Calculated properties

MS-PBEl run on NbCo2Al3 [P4/mmm], (110) surface, 8.0 Å film finished: density of states within about 0.2 eV of the Fermi energy = 0.796 states/eV per atom
DFT-r2SCAN run on HfNbMn2 [No. 225], (110) slab, 6.5 Å film finished: density of states within about 0.2 eV of the Fermi energy = 0.873 states/eV per atom, degree of spin polarisation around EF = -41.99 %, highest spin magnetic moment among all atomic sites = 2.863 μB
r2SCAN+D3(BJ) run on Zr2ZnIn [No. 123], (110) slab, 6.4 Å film (remark: doubtful) finished: density of states within about 0.2 eV of the Fermi energy = 0.944 states/eV per atom
HSEsol run on YAu2 [No. 139], (001) slab, 13.4 Å film finished: density of states within about 0.2 eV of the Fermi energy = 0.535 states/eV per atom
MGGAC run on La2IrRhB2N2 [No. 115], (001) slab, 15.0 Å film finished: density of states within about 0.2 eV of the Fermi energy = 0.223 states/eV per atom
r2SCAN+SOC run on CaZnPtGe2 [No. 119], (100) slab, 8.3 Å film finished: density of states within about 0.2 eV of the Fermi energy = 0.390 states/eV per atom
r2SCAN+rVV10 run on SrCa5Zn4 [No. 123], (110) slab, 10.4 Å film (remark: doubtful) finished: density of states within about 0.2 eV of the Fermi energy = 0.913 states/eV per atom
DFT-HSE06 run on SrCaAuAg [No. 216], (110) slab, 7.9 Å film finished: density of states within about 0.2 eV of the Fermi energy = 0.564 states/eV per atom
DFT (LDA) run on Pt4Ni [No. 87] finished: density of states within about 0.2 eV of the Fermi energy = 1.877 states/eV per atom, degree of spin polarisation around EF = -19.99 %, highest spin magnetic moment among all atomic sites = 0.574 μB
HISS run on Ru2Co [No. 164], (0001) slab, 12.6 Å film finished: density of states within about 0.2 eV of the Fermi energy = 0.511 states/eV per atom, degree of spin polarisation around EF = -30.68 %, highest spin magnetic moment among all atomic sites = 2.180 μB
DFT-HSE06 run on CaNi2Ga [No. 194], (10-10) slab, 7.1 Å film finished: density of states within about 0.2 eV of the Fermi energy = 0.359 states/eV per atom
DFT-r2SCAN run on Ti2Ga [Cmcm], (001) surface, 6.8 Å film finished: density of states within about 0.2 eV of the Fermi energy = 1.375 states/eV per atom
DFT-PBEsol run on Nb5SiAs2 [I4/mcm], (101) surface, 11.4 Å film finished: density of states within about 0.2 eV of the Fermi energy = 0.604 states/eV per atom
HISS run on Sr8Ca [No. 139] finished: density of states within about 0.2 eV of the Fermi energy = 1.074 states/eV per atom
r2SCAN-L run on BaCo2Si2 [No. 139] finished: density of states within about 0.2 eV of the Fermi energy = 0.368 states/eV per atom
r2SCAN+D3(BJ)-ATM run on In4AsSb3 [No. 12] finished: density of states within about 0.2 eV of the Fermi energy = 0.560 states/eV per atom
r2SCAN+SOC run on TaIr3 [R-3m], (0001) surface, 17.8 Å film finished: density of states within about 0.2 eV of the Fermi energy = 0.543 states/eV per atom
MS-PBEl run on TmCo2B2C [No. 139] finished: density of states within about 0.2 eV of the Fermi energy = 1.255 states/eV per atom, degree of spin polarisation around EF = -79.28 %, highest spin magnetic moment among all atomic sites = 1.620 μB
DFT-PBEsol run on PtCu2Al [No. 12] finished: density of states within about 0.2 eV of the Fermi energy = 0.295 states/eV per atom, Fermi-surface average of vF = 8.323 10⁵ m/s, G_VRH = 57.79 GPa, Hill Young's modulus EH = 156.6 GPa, Poisson's ratio (Voigt–Reuss–Hill average) = 0.355, longitudinal acoustic velocity (polycrystalline average) = 4.797 km/s
N12 run on PdNiAu2Sn6 [No. 14], (010) slab, 12.8 Å film finished: density of states within about 0.2 eV of the Fermi energy = 0.428 states/eV per atom
MS1 run on SrMgZn2Ge2, (11-20) film, about 9 Å thick (on the ordered crystal's own axes) finished: density of states within about 0.2 eV of the Fermi energy = 0.192 states/eV per atom
DFT-HSE06 run on VNi [No. 123], (110) slab, 5.3 Å film finished: density of states within about 0.2 eV of the Fermi energy = 0.754 states/eV per atom
DFT-PBEsol run on Sc4AsTe3 [I4/mmm], (100) surface, 14.2 Å film finished: density of states within about 0.2 eV of the Fermi energy = 0.637 states/eV per atom
DFT-PBEsol run on BaAu2GaAl [P4/nmm] finished: density of states within about 0.2 eV of the Fermi energy = 0.574 states/eV per atom